First-principles data

At the HSE06 level, Cu4ZnCdGe2S2Se6 (space group Cm) shows a computed direct gap E_g,dir of 1.080 eV.